Calculated properties

At the PBEsol on HSE06 geometries level, a Ti(Hf) center in HfZrO4 (Pc, No. 7) (polar orthorhombic phase, Hf and Zr in alternate (001) planes, charge +2, spin 1, about C1 symmetry, nucleus: O with 1 Ti at 1.90 Å, 1 Zr at 2.25 Å and 1 Hf at 2.53 Å, 2.75 Å from the atom with the most spin) (remark: a lower, rearranged state exists) shows an isotropic ¹⁷O hyperfine coupling a of -15.6 MHz, an axial ¹⁷O hyperfine coupling b (A∥ = a + 2b) of -31.9 MHz, a quadrupole coupling eQVzz/h of ¹⁷O of -5.81 MHz and a net spin on the atom (in its Voronoi cell) of 0.426 electrons.